(11-20)-oriented RbZnP surface (#187), 12.2 Å film by HISS+SOC -> calculated band gap 2.17 eV